Simulation summary

La3AgAl2 (P4/mmm) by r2SCAN meta-GGA → electrons per atom (filled shells, Al 3p) 1.9, band centre from the Fermi level (filled shells, Al 3p) -1.35 eV
BaSr2Zn2Ga2 (R-3m) by r2SCAN+rVV10 → electrons per atom (filled shells, Ba 5p) 6.0, band centre from the Fermi level (filled shells, Ba 5p) -13.70 eV, electrons per atom (filled shells, Zn 3d) 10, band centre from the Fermi level (filled shells, Zn 3d) -7.26 eV, electrons per atom (filled shells, Ga 4s) 1.6, band centre from the Fermi level (filled shells, Ga 4s) -5.91 eV
CuWO3F2 (P21/m) by r2SCAN meta-GGA → electrons per atom (filled shells, Cu 3d) 9.1, band centre from the valence band top (filled shells, Cu 3d) -1.62 eV, electrons per atom (filled shells, W 5d) 3.0, band centre from the valence band top (filled shells, W 5d) -4.58 eV, electrons per atom (filled shells, O 2p) 4.8, band centre from the valence band top (filled shells, O 2p) -2.89 eV
CeRhTe (F-43m) by r2SCAN meta-GGA → electrons per atom (filled shells, Te 5s) 1.6, band centre from the valence band top (filled shells, Te 5s) -12.42 eV, electrons per atom (filled shells, Te 5p) 4.2, band centre from the valence band top (filled shells, Te 5p) -4.30 eV
La3In5 (Cmcm) by r2SCAN meta-GGA → electrons per atom (filled shells, La 5d) 2.2, band centre from the Fermi level (filled shells, La 5d) -1.59 eV, electrons per atom (filled shells, La 4f) 0.1, band centre from the Fermi level (filled shells, La 4f) -1.04 eV, electrons per atom (filled shells, In 5s) 1.1, band centre from the Fermi level (filled shells, In 5s) -5.14 eV
Ti2V4Ga3N3 (C2/c) by r2SCAN meta-GGA → electrons per atom (filled shells, Ti 3d) 2.7, band centre from the Fermi level (filled shells, Ti 3d) -2.90 eV, electrons per atom (filled shells, V 3d) 3.8, band centre from the Fermi level (filled shells, V 3d) -2.45 eV, electrons per atom (filled shells, Ga 4s) 1.2, band centre from the Fermi level (filled shells, Ga 4s) -6.73 eV
C16H14O4S2 (P-1) by r2SCAN+rVV10 → electrons per atom (filled shells, C 2p) 2.7, band centre from the valence band top (filled shells, C 2p) -4.98 eV, electrons per atom (filled shells, H 1s) 0.7, band centre from the valence band top (filled shells, H 1s) -5.59 eV, electrons per atom (filled shells, O 2p) 4.4, band centre from the valence band top (filled shells, O 2p) -3.89 eV
Sc5Ni2Pt (I4/mcm) by r2SCAN meta-GGA → electrons per atom (filled shells, Sc 3d) 1.8, band centre from the Fermi level (filled shells, Sc 3d) -1.84 eV, electrons per atom (filled shells, Ni 3d) 8.9, band centre from the Fermi level (filled shells, Ni 3d) -2.26 eV, electrons per atom (filled shells, Pt 5d) 9.0, band centre from the Fermi level (filled shells, Pt 5d) -4.02 eV
SrAu2Sn (Pnma) by r2SCAN meta-GGA → electrons per atom (filled shells, Au 5d) 9.7, band centre from the Fermi level (filled shells, Au 5d) -4.76 eV, electrons per atom (filled shells, Sn 5s) 1.7, band centre from the Fermi level (filled shells, Sn 5s) -7.56 eV, electrons per atom (filled shells, Sn 5p) 3.3, band centre from the Fermi level (filled shells, Sn 5p) -3.04 eV
MgTi (Cmme) by r2SCAN meta-GGA → electrons per atom (filled shells, Ti 3d) 3.0, band centre from the Fermi level (filled shells, Ti 3d) -1.41 eV
Cs3HIBr (P21/m) by r2SCAN+rVV10 → electrons per atom (filled shells, Br 4p) 5.8, band centre from the valence band top (filled shells, Br 4p) -2.53 eV
Sc9ZrAl2 (P4/mmm) by r2SCAN meta-GGA → electrons per atom (filled shells, Sc 3d) 1.8, band centre from the Fermi level (filled shells, Sc 3d) -0.97 eV, electrons per atom (filled shells, Zr 4d) 3.4, band centre from the Fermi level (filled shells, Zr 4d) -0.87 eV, electrons per atom (filled shells, Al 3p) 2.8, band centre from the Fermi level (filled shells, Al 3p) -1.79 eV
ScHfGa2 (P4/mmm) by r2SCAN meta-GGA → electrons per atom (filled shells, Ga 4p) 2.3, band centre from the Fermi level (filled shells, Ga 4p) -2.91 eV
TaV4W (F-43m) by r2SCAN meta-GGA → electrons per atom (filled shells, Ta 5d) 4.0, band centre from the Fermi level (filled shells, Ta 5d) -1.79 eV, electrons per atom (filled shells, V 3d) 4.0, band centre from the Fermi level (filled shells, V 3d) -1.45 eV, electrons per atom (filled shells, W 5d) 4.9, band centre from the Fermi level (filled shells, W 5d) -1.91 eV
LiScTiO4 (Imma) by r2SCAN meta-GGA → electrons per atom (filled shells, Sc 3d) 1.2, band centre from the valence band top (filled shells, Sc 3d) -2.27 eV, electrons per atom (filled shells, Ti 3d) 1.9, band centre from the valence band top (filled shells, Ti 3d) -2.84 eV, electrons per atom (filled shells, O 2p) 5.0, band centre from the valence band top (filled shells, O 2p) -1.86 eV
V2RhPtH (P4/mmm) by r2SCAN meta-GGA → electrons per atom (filled shells, H 1s) 1.1, band centre from the Fermi level (filled shells, H 1s) -8.24 eV